Computed values

Zr3TiN4H4 in I4mm
functional: MS0
onset of strong absorption (10 per μm): 2.493 eV
reflectance at 589 nm: 30.65 %
refractive index at 589 nm: 3.461
extinction coefficient at 589 nm: 0.254
refractive index at 193 nm: 2.524
extinction coefficient at 193 nm: 1.787

BiSb<sub>7</sub>O<sub>14</sub> in P1
functional: r²SCAN
onset of strong absorption (10 per μm): 3.427 eV
reflectance at 589 nm: 16.38 %
refractive index at 589 nm: 2.360
extinction coefficient at 589 nm: 0.000
refractive index at 193 nm: 2.191
extinction coefficient at 193 nm: 1.260

BaSr<sub>3</sub>Ge<sub>2</sub>As<sub>4</sub> in P2<sub>1</sub>
functional: HSE06
onset of strong absorption (10 per μm): 1.691 eV
reflectance at 589 nm: 35.50 %
refractive index at 589 nm: 3.668
extinction coefficient at 589 nm: 0.979
refractive index at 193 nm: 1.520
extinction coefficient at 193 nm: 2.029

IrRhP<sub>4</sub> in Pc
functional: LDA
onset of strong absorption (10 per μm): 1.534 eV
reflectance at 589 nm: 46.28 %
refractive index at 589 nm: 4.991
extinction coefficient at 589 nm: 1.127
refractive index at 193 nm: 1.944
extinction coefficient at 193 nm: 2.517